Simulation summary

formula, space group, case, functional, remark, result
diffusion of the interstitial C along the Σ7 (321)[-111] symmetric tilt grain boundary in CsCl-type RuAl, -, -, RPBE, not checked against measurements, "energy barrier to migration along [-111] 1.58 eV; energy barrier to migration along [1-45] 2.16 eV; lowest-direction migration energy relative to bulk 0.03 eV; migration barrier in the easiest direction minus the bulk's, plus the segregation energy -1.12 eV"
orthorhombic RhSi, Pnma, "Ti diffusing by the vacancy mechanism, replacing rhodium, paired with a rhodium vacancy, b the shortest and c the longest axis", optB86b-vdW on r2SCAN geometries, not checked against measurements; an upper bound; activation energies built on it missed their lab check, "activation energy for migration in the [010] direction 2.95 eV; upper bound on E_m for in-plane migration in (001) 2.95 eV; upper bound on the 3D migration barrier 3.08 eV; maximum saddle-point energy of the dopant-moving jumps, with the lowest dopant–vacancy pair as zero 3.07 eV"
cubic Cu, Fm-3m, "Be diffusing by the vacancy mechanism, substituting for Cu, as a complex with a vacant Cu site", optB86b-vdW on r2SCAN geometries, not checked against measurements, "migration barrier in all three dimensions 0.56 eV; maximum saddle-point energy of the dopant-moving jumps, with the lowest dopant–vacancy pair as zero 0.55 eV; solute–vacancy binding energy (positive = attractive) 0.02 eV"
trigonal Al3Ni2, P-3m1, "Ti diffusing by the vacancy mechanism, substituting for Al, as a complex with a vacant Al site", RPBE on r2SCAN geometries, not checked against measurements; an upper bound; activation energies built on it missed their lab check, "migration barrier within the (001) plane 0.70 eV; upper bound on the 3D migration barrier 0.98 eV; maximum saddle-point energy of the dopant-moving jumps, with the lowest dopant–vacancy pair as zero 0.59 eV"
diffusion of the pair of substitutional In and a vacancy on Al sites in bulk L12 Al3Sc, -, -, r²SCAN, not checked against measurements, migration energy 1.14 eV
diffusion of the interstitial O along the (114)[1-10] symmetric tilt grain boundary in C11b MoSi2, -, -, r²SCAN, not checked against measurements, "energy barrier to migration along [1-10] 1.69 eV; energy barrier to migration along [22-1] 2.07 eV; lowest-direction migration energy relative to bulk 0.83 eV; migration barrier in the easiest direction minus the bulk's, plus the segregation energy -1.94 eV"
hexagonal B2Ta, P6/mmm, "La diffusing by the vacancy mechanism, substituting for Ta, as a complex with a vacant Ta site", RPBE on r2SCAN geometries, not checked against measurements; activation energies built on it missed their lab check, "migration barrier within the (001) plane 5.68 eV; upper bound on the 3D migration barrier 8.62 eV; maximum saddle-point energy of the dopant-moving jumps, with the lowest dopant–vacancy pair as zero 3.96 eV"
cubic O3Y2, -, "Y-vacancy-assisted migration of Y-site In, path: the lowest for long-range travel, charge -3", PBEsol, not checked against measurements, migration barrier 2.37 eV
trigonal NTa2, P-31m, Ge hopping between interstitial positions, PBEsol on r2SCAN geometries, "not checked against measurements; a lower, disordered structure isn't counted", "migration barrier within the (001) plane 1.75 eV; migration barrier in all three dimensions 2.46 eV; highest saddle-point energy along the Ge diffusion path relative to bulk Ge 6.95 eV; ΔE (true interstitial − most stable form, on a host atom's site) 0.42 eV; interstitial migration energy E_m along a path that never takes a substitutional site 1.33 eV"
zinc blende GaP, -, "Ag hopping between interstitial positions, path: the lowest for long-range travel, charge +1", PBEsol, not checked against measurements, migration barrier 0.38 eV
diffusion of the pair of substitutional S and a vacancy on Ru sites along the coincidence interface of RuAl(110) with Ti(0001), -, "10:18 interface supercell, azimuthal rotation 5.3°, misfit strain of -2.2% and -4.2% taken up by Ti", RPBE, "the same calculation in r2SCAN missed its lab check; an idealized interface; metastable, as the host can rebuild around the defect; a path might leave an antisite behind", energy barrier to migration along [001] 3.28 eV; energy barrier to migration along [1-10] 3.28 eV
TiB2, P6/mmm, Zn migration by the interstitial mechanism, optB86b-vdW on r2SCAN geometries, not checked against measurements, "migration barrier within the (001) plane 1.79 eV; migration barrier in all three dimensions 2.27 eV; ΔE (true interstitial − most stable form, on a host atom's site) 1.58 eV; interstitial migration energy E_m along a path that never takes a substitutional site 0.21 eV"
cubic RuTi, Pm-3m, "Li diffusing by the vacancy mechanism, substituting for Ru, as a complex with a vacant Ru site", PBEsol on r2SCAN geometries, not checked against measurements; an upper bound; activation energies built on it missed their lab check, "migration barrier in all three dimensions 4.11 eV; maximum saddle-point energy of the dopant-moving jumps, with the lowest dopant–vacancy pair as zero 2.52 eV"
tetragonal N3Nb4, I4/mmm, In hopping between interstitial positions, r²SCAN, not checked against measurements, migration barrier within the (001) plane 2.96 eV; upper bound on the 3D migration barrier 3.76 eV; highest saddle-point energy along the In diffusion path relative to bulk In 10.71 eV
diffusion of the interstitial N along the coincidence interface of Al-terminated θ-CuAl2(001) with two sheets of graphene, -, "matched at 3:20 surface cells, rotated by 15°, graphene strained by 3.5% and -0.4%", r2SCAN+rVV10, the same calculation in r2SCAN missed its lab check; an idealized interface, "energy barrier to migration along [010] 1.46 eV; energy barrier to migration along [-100] 1.46 eV; lowest-direction migration energy relative to bulk -0.30 eV; migration barrier in the easiest direction minus the bulk's, plus the segregation energy -0.21 eV"
diffusion of the pair of substitutional Ru and a vacancy on Cu sites in bulk θ-CuAl2, -, -, RPBE, not checked against measurements; a path might leave an antisite behind, migration energy 1.77 eV
hexagonal C2SiTi3, P6_3/mmc, Mg hopping between interstitial positions, r²SCAN, "not checked against measurements; a lower, disordered structure isn't counted", migration barrier within the (001) plane 0.22 eV; highest saddle-point energy along the Mg diffusion path relative to bulk Mg 2.65 eV
WN, Pm-3m, Pd migration by the interstitial mechanism, optB86b-vdW on r2SCAN geometries, not checked against measurements, "migration barrier in all three dimensions 3.97 eV; highest saddle-point energy along the Pd diffusion path relative to bulk Pd 7.54 eV; ΔE (true interstitial − most stable form, on a host atom's site) 0.57 eV; interstitial migration energy E_m along a path that never takes a substitutional site 3.39 eV"
V2AlC, P63/mmc, Mn migration by the interstitial mechanism, r²SCAN, not checked against measurements, migration barrier within the (001) plane 0.20 eV; upper bound on the 3D migration barrier 4.48 eV; highest saddle-point energy along the Mn diffusion path relative to bulk Mn 3.70 eV
rutile GeO2, P4_2/mnm, "Co hopping between interstitial positions, path: the lowest for long-range travel along one line, charge +3", r²SCAN, a change of spin could lower the barrier; not checked against measurements, migration barrier 2.76 eV
hexagonal Ru, P6_3/mmc, "Be diffusing by the vacancy mechanism, substituting for Ru, as a complex with a vacant Ru site", optB86b-vdW on r2SCAN geometries, not checked against measurements, "migration barrier in all three dimensions 1.58 eV; maximum saddle-point energy of the dopant-moving jumps, with the lowest dopant–vacancy pair as zero 0.64 eV; solute–vacancy binding energy (positive = attractive) 0.19 eV"
diffusion of the N vacancy along the Σ13 (320)[001] symmetric tilt grain boundary in rock-salt TiN, -, -, r²SCAN, not checked against measurements, "energy barrier to migration along [001] 2.02 eV; energy barrier to migration along [2-30] 3.37 eV; lowest-direction migration energy relative to bulk -1.76 eV; migration barrier in the easiest direction minus the bulk's, plus the segregation energy -2.12 eV"
tetragonal Si2W, I4/mmm, "Zr diffusing by the vacancy mechanism, substituting for W, as a complex with a vacant W site", PBEsol on r2SCAN geometries, not checked against measurements; an upper bound; activation energies built on it missed their lab check, "migration barrier within the (001) plane 6.78 eV; upper bound on the 3D migration barrier 9.63 eV; maximum saddle-point energy of the dopant-moving jumps, with the lowest dopant–vacancy pair as zero 4.70 eV"
RhAl, Pm-3m, "Si migration by the vacancy mechanism, starting from Si on Rh's site and a vacancy of Rh, whose lowest pair has Si moved to Al's site", optB86b-vdW on r2SCAN geometries, not checked against measurements; a lower resting form in this method isn't counted; an upper bound; activation energies built on it missed their lab check, "migration barrier in all three dimensions 2.74 eV; maximum saddle-point energy of the dopant-moving jumps, with the lowest dopant–vacancy pair as zero 0.72 eV"
hexagonal B2Nb, P6/mmm, "Ni diffusing by the vacancy mechanism, substituting for Nb, as a complex with a vacant Nb site", RPBE on r2SCAN geometries, not checked against measurements; activation energies built on it missed their lab check, "migration barrier within the (001) plane 4.57 eV; upper bound on the 3D migration barrier 7.11 eV; maximum saddle-point energy of the dopant-moving jumps, with the lowest dopant–vacancy pair as zero 4.57 eV"
VN, P-6m2, "Zn migration by the vacancy mechanism, on N's site, paired with a vacancy of N", optB86b-vdW on r2SCAN geometries, not checked against measurements; an upper bound; a structure wasn't relaxed in its final electronic state; activation energies built on it missed their lab check, "migration barrier within the (001) plane 2.76 eV; upper bound on the 3D migration barrier 4.14 eV; maximum saddle-point energy of the dopant-moving jumps, with the lowest dopant–vacancy pair as zero 0.37 eV"
cubic CNb, Fm-3m, "Sb diffusing by the vacancy mechanism, substituting for C, as a complex with a vacant C site", optB86b-vdW on r2SCAN geometries, not checked against measurements; activation energies built on it missed their lab check, "migration barrier in all three dimensions 3.17 eV; maximum saddle-point energy of the dopant-moving jumps, with the lowest dopant–vacancy pair as zero 2.93 eV"
3C-CSi, -, "Si-vacancy-assisted migration of Si-site Se, path: the lowest for long-range travel, charge +1", DD-r2SCAN, not checked against measurements, "migration barrier 6.36 eV; volume of migration, defined as +∂E_m/∂p 10.8 Å3; dE_m/dε for in-plane biaxial strain, (001) plane (ε > 0 in tension, min. over orientations) -308 meV/%; biaxial strain sensitivity of the activation energy for migration, (001) plane, tension positive, signed maximum over orientations -79 meV/%; lower limit over orientations of the slope of hopping barrier versus tensile strain, uniaxial loading along [110] -167 meV/%; (∂E_m/∂ε)_max over orientations, uniaxial stress along [110], tension positive 25 meV/%"
cubic CZr, Fm-3m, "Os diffusing by the vacancy mechanism, substituting for C, as a complex with a vacant C site", PBEsol on r2SCAN geometries, not checked against measurements; activation energies built on it missed their lab check, "migration barrier in all three dimensions 1.96 eV; maximum saddle-point energy of the dopant-moving jumps, with the lowest dopant–vacancy pair as zero 1.96 eV"
rock salt CTa, Fm-3m, "Ta-vacancy-assisted migration of Ta-site Au, path: the lowest for long-range travel", PBEsol, not checked against measurements, migration barrier 4.03 eV
Ni3Si, Pm-3m, Be migration by the interstitial mechanism, optB86b-vdW on r2SCAN geometries, not checked against measurements, migration barrier within the (001) plane 0.66 eV; migration barrier in all three dimensions 0.75 eV; highest saddle-point energy along the Be diffusion path relative to bulk Be 2.71 eV
TiSi2, Cmcm, "Ir migration by the interstitial mechanism, axes a < c < b", PBEsol on r2SCAN geometries, not checked against measurements, migration barrier within the (010) plane 3.17 eV; upper bound on the 3D migration barrier 4.27 eV; highest saddle-point energy along the Ir diffusion path relative to bulk Ir 4.17 eV